Simulation summary

adsorbate-free Rh(111), Mg atom (in C5H5Mg; bonded to 5 C, and to 3 Rh of the surface) of reacted MgCp2 (split into C5H5Mg (on Rh) and C5H5 (on Rh)), coverage 1.01 × 10¹⁴ cm⁻² by r2SCAN+rVV10 (remark: other products may be lower) -> shortest bond length Mg-C 2.33 Å, longest bond length Mg-C 2.34 Å, shortest bond length Mg-Rh (to the surface) 2.67 Å, longest bond length Mg-Rh (to the surface) 2.83 Å, height above the adsorbate-free surface's top heavy atom 2.2 Å
hydroxylated MgO(111) surface with 13.1 bridging OH groups per nm², Mg atom (in C5H5Mg; bonded to 5 C, and to 3 O of the surface) of the adsorbed product of the step O-H* + MgCp2 → O-Mg(C5H5)* + CpH, coverage 1.09 × 10¹⁴ cm⁻² by r2SCAN+rVV10 (remark: the product may have lower forms) -> shortest bond length Mg-C 2.39 Å, longest bond length Mg-C 2.47 Å, shortest bond length Mg-O (to the surface) 1.89 Å, longest bond length Mg-O (to the surface) 2.09 Å, height above the adsorbate-free surface's top heavy atom 1.3 Å